| compound | system | functional | remark | log10 θ_eq of the intact molecule at 250 °C, neglecting reactions |
|---|---|---|---|---|
| clean (0001) surface of ruthenium | tricarbonyl(trimethylenemethane)ruthenium adsorbed on a full inhibitor layer of imidazole (bound by imidazole → C3H3N2* + ½ H2; 4.4 per nm²), less one molecule per cell,, 1.57 nm² cell, gas at 10 Pa | transition-state theory on optB88-vdW//r²SCAN+rVV10 | not checked against measurements; with estimated vibrations | -6.0 |
| aminated (001) surface of monoclinic HfO2 with bridging NH2 and OH densities of 3.8 and 3.8 nm⁻², respectively | MoO2Cl2 adsorbed, 1.06 nm² cell, gas at 10 Pa | transition-state theory on rev-vdW-DF2//r²SCAN+rVV10 | not checked against measurements; the slab has a lower form | -0.4 |